{"formula": "Hf-doped CaTiO₃ perovskite (6 Hf replacing Ti per 8 f.u.)", "case": "single quasirandom supercell with P1 symmetry at zero stress, pseudocubic axes a, b, c from shortest to longest", "xc": "r²SCAN+rVV10", "remark": "this method missed its lab check; the cell is polar, so this may be a frozen ferroelectric's response", "proportion of the ionic dielectric response along c arising from the soft phonon": 0.08}